DFT results

formula; symmetry; system; theory; result
CsRbK2Cl4; P2/m; -; HSE06 hybrid DFT; "lattice constant a 8.075 Å; lattice constant b 4.656 Å; lattice constant c 8.114 Å; density 2.529 g/cm³; mean distance to the nearest neighbour 3.244 Å; β of the conventional cell 109.3 °"
Pt3Cu3Al2; Pmmm; -; r2SCAN meta-GGA; "lattice constant a 3.848 Å; lattice constant b 3.924 Å; lattice constant c 7.109 Å; density 12.84 g/cm³; mean distance to the nearest neighbour 2.606 Å"
Li2PbSnS2Se2; P2; +1.5% equibiaxial strain in (001); HSE06 hybrid DFT; "lattice constant a 6.914 Å; lattice constant b 6.974 Å; lattice constant c 8.127 Å; density 4.762 g/cm³; mean distance to the nearest neighbour 2.518 Å; shortest distance from S to its first shell of neighbours 2.392 Å"
Ti3Mo4; I4/mmm; -; r2SCAN meta-GGA; "lattice constant a 3.142 Å; lattice constant c 22.65 Å; density 7.834 g/cm³; mean distance to the nearest neighbour 2.703 Å; shortest distance from Mo to its first shell of neighbours 2.674 Å; longest distance from Mo to its first shell of neighbours 3.319 Å"